formula; case; functional; remark; shortest interfacial C-Zr bond, adsorbate C to substrate Zr [angstrom]; maximum adsorption-induced C–O bond length change [angstrom]
CO/m-ZrO2(-111) adsorption system, fluorinated surface with 18.0 fluorine atoms/nm²; associative (non-dissociative) adsorption at 0.75 nm⁻²; r2SCAN+rVV10; the surface is metastable, as it has a lower form; 2.70; -0.006